At the DFT-PBEsol level, Sc2Rh2Zn (space group Immm) shows a polycrystalline P-wave velocity of 5.105 km/s, a S-wave velocity of the polycrystalline material of 2.322 km/s and a θ_D from elastic constants of 303.6 K.
According to SOGGA, Bi2HgInAs2 (space group Pm) has a D(E) averaged from about 0.2 eV below to about 0.2 eV above E_F of 0.413 states/eV per atom.
According to r²SCAN+SOC, Cd3PCl3 (space group Pm) has a heat of formation of -0.91 eV atom⁻¹.
According to DFT-HSE06, BiLa2As (space group R-3m) has a calculated electronic band gap of 0.00 eV.
According to DFT-r2SCAN, In2NAs (space group P-4m2) (-0.8% (001) biaxial strain) has a cell length a of 3.893 Å, a unit-cell parameter c of 5.593 Å, a theoretical density of 6.240 g/cm³, a mean nearest-neighbour (NN) spacing of 2.327 Å, a minimum first-shell coordination distance d_min of N of 2.246 Å and a maximum distance from N to its first-shell neighbors of 2.246 Å.
According to rVV10, NbBSe (space group R-3m) (uniaxially strained by -0.75% along [1-100]) has a min. optical phonon freq. at Γ (imag. as negative) of 97.76 cm⁻¹.
At the DFT (LDA) level, CaBaSi (space group Pnma) shows an atomic volume of 30.7 A^3/atom.
At the SCAN level, Hf2Te2Se5S3 (space group P1) (remark: doubtful: it includes the strain energy of another functional's geometry) shows a ΔH_mix relative to HfTeSe4 (C2/m) and HfTeS4 (C2/m) of -4.541 meV/atom.
According to HSEsol, Ta3As (space group Pm-3n) (remark: doubtful) has a min. optical phonon freq. at Γ (imag. as negative) of 77.06 cm⁻¹.
According to DFT-HSE06, Al6Ir4NbTa (space group I4/mmm) has a D(E) averaged from about 0.4 eV below to about 0.4 eV above E_F of 0.178 states/eV per atom.
At the r²SCAN+SOC level, Ba4SbAs (space group Cmcm) shows a D(E) averaged from about 0.4 eV below to about 0.4 eV above E_F of 0.559 states/eV per atom and a ΔH_mix relative to Ba2As (I4/mmm) and Ba2Sb (I4/mmm) of 13.50 meV/atom.
According to SOGGA, In4Co (space group Pm-3m) has a min. optical phonon freq. at Γ (imag. as negative) of 40.04 cm⁻¹.